N at the Σ3(112)[1-10] symmetric tilt GB in fcc Cu, interstitial, 1.6 solute atoms/nm² by DFT (r2SCAN) → minimum N-Cu internuclear distance 1.95 Å, net Bader charge of the N solute atom -1.22 e, segregation-induced normal expansion of the grain boundary, relative to the undecorated boundary 0.16 Å